Computed values

## anatase TiO2 (space group #141), Fe_Ti, total magnetic moment 4 μB for q = 0 and 5 μB for q = -1
HSE06 results
mass-weighted atomic displacement between the relaxed 0 and -1 charge states: 2.16 amu^½ Å
largest single-atom relaxation between charge states 0 and -1: 0.22 Å

## zincite (ZnO), Cu_Zn-Al_Zn complex, charge +1, spin 1/2, about Cs symmetry, nucleus: Al with 4 O at 1.77 to 1.79 Å, part of the defect, 3.28 Å from the atom with the most spin
PBEsol on HSE06 geometries results
remark: the isotropic part lacks core polarization
a_iso(²⁷Al): -1.36 MHz
axial part b of the aluminum-27 hyperfine interaction (A∥ = A_iso + 2b): 0.47 MHz

## MeOH adsorbed on GaAs(100)-(2×2), ending in As-S pairs, molecularly adsorbed at 0.78 per nm²
r2SCAN+rVV10 results
surface deformation energy: 0.02 eV
E(adsorbate in adsorbed geometry) − E(relaxed free adsorbate): 0.01 eV
interaction energy of the strained adsorbate and surface in the distortion/interaction analysis: -0.58 eV
ΔE_c,nl on adsorption (nonlocal dispersion term): -0.18 eV
ΔZPE of adsorption: 0.03 eV
highest adsorbate harmonic frequency: 3679 cm^-1

## the reaction HI* → H* + I* on Ru/Si-terminated CsCl-type RuSi(110) precovered with 5.1 I per nm², 0.97 nm² cell
harmonic transition-state theory on r2SCAN+rVV10//rev-vdW-DF2 results
remark: the same calculation in rev-vdW-DF2 missed its lab check on clean surfaces' barriers
log10(k_f/s⁻¹) at 200 °C: 10.7
log10(k_f/s⁻¹) at 300 °C: 11.1
log10(k_f/s⁻¹) at 400 °C: 11.4